gas-phase protolysis Ru(C2H5)Cp(CO)2 + CH3OH → Ru(CH3O)Cp(CO)2 + C2H6; ωB97M-V//ωB97X-D3(BJ) (remark: this method missed its lab check on activation energies; part of the path wasn't followed, so the barrier may be higher); enthalpy change at 298 K from the separated reactants to the singlet activated complex of step 1 of 2 151.3 kJ/mol
ligand-exchange pathway from SnCl2 + SiF4 to SnClF + SiClF3 in the gas phase; r²SCAN-D4//ωB97X-D3(BJ) (remark: not checked against measurements); enthalpy change at 298 K from the separated reactants to the singlet activated complex of step 1 of 2 45.6 kJ/mol
gas-phase silylation reaction Sc(N(CH3)2)3 + Si2H6 → Sc(N(CH3)2)2(SiH3) + SiH3N(CH3)2; PBE0-D3(BJ)//ωB97X-D3(BJ) (remark: not checked against measurements); enthalpy change at 298 K from the separated reactants to the singlet activated complex of step 2 of 2 -21.8 kJ/mol
ligand-exchange pathway from RuOF4 + SiH2Cl2 to RuOClF3 + SiH2ClF in the gas phase; CCSD(T)//ωB97X-D3(BJ) (remark: not checked against measurements; DFT didn't confirm the whole path; a lower saddle may exist; its basis overbinds saddles with such heavy atoms, so the barrier is probably too low); enthalpy change at 298 K from the separated reactants to the singlet activated complex of step 2 of 2 17.0 kJ/mol
gas-phase silylation Ir(cod)Cp + SiH4 → Ir(SiH3)(cod) + CpH, cod: 1,5-cyclooctadiene; PW6B95-D3(BJ)//ωB97X-D3(BJ) (remark: not checked against measurements; a lower saddle may exist); enthalpy change at 298 K from the separated reactants to the singlet activated complex of step 1 of 2 97.0 kJ/mol
the gas-phase protolysis HfI4 + (CH3)2NNH2 → Hf(CH3N(CH3)NH)I3 + HI; r²SCAN-D4//ωB97X-D3(BJ) (remark: the same calculation in ωB97M-V missed its lab check on activation energies); enthalpy change at 298 K from the separated reactants to the singlet activated complex of step 1 of 2 -1.0 kJ/mol
gas-phase ligand substitution of Nb(CH3O)5 with SiH3N(CH3)2, giving Nb(N(CH3)2)(CH3O)4 and releasing SiH3OCH3; r²SCAN-D4//ωB97X-D3(BJ) (remark: not checked against measurements); enthalpy change at 298 K from the separated reactants to the singlet activated complex of step 2 of 2 -4.3 kJ/mol
ligand-exchange pathway from HfCl4 + BBr3 to HfBrCl3 + BBr2Cl in the gas phase; PW6B95-D3(BJ)//ωB97X-D3(BJ) (remark: not checked against measurements); enthalpy change at 298 K from the separated reactants to the singlet activated complex of step 1 of 2 6.9 kJ/mol
gas-phase reaction Hf(CH3O)3Cp + SiH(OSiH3)3 → HfH(CH3O)2Cp + Si(OCH3)(OSiH3)3, second reactant: a molecular model of a hydride; surface modeled: silica; PW6B95-D3(BJ)//ωB97X-D3(BJ) (remark: not checked against measurements; DFT didn't confirm the whole path); enthalpy change at 298 K from the separated reactants to the singlet activated complex of step 1 of 2 -11.4 kJ/mol
Mo(CH2CHCH2)4 + HCl → Mo(CH2CHCH2)3Cl + CH3CHCH2 (gas-phase protonolysis); ωB97M-V//ωB97X-D3(BJ) (remark: this method missed its lab check on activation energies); enthalpy change at 298 K from the separated reactants to the singlet activated complex of step 2 of 2 60.2 kJ/mol
gas-phase reaction MoH2Cp2 + Si(OCH3)(OSiH3)3 → MoH(OSi(OSiH3)3)Cp2 + CH4, second reactant: a molecular model of a methoxy group; surface modeled: silica; ωB97M-V//ωB97X-D3(BJ) (remark: not checked against measurements); enthalpy change at 298 K from the separated reactants to the singlet activated complex of step 1 of 2 271.4 kJ/mol
gas-phase ligand exchange Rh(Me-amd)(CO)2 + SiH3N(CH3)2 → Rh(N(CH3)2)(CO)2 + SiH3N(C(CH3)(NCH3))(CH3), Me-amd: N,N'-dimethylacetamidinate; ωB97M-V//ωB97X-D3(BJ) (remark: not checked against measurements); enthalpy change at 298 K from the separated reactants to the singlet activated complex of step 1 of 2 12.0 kJ/mol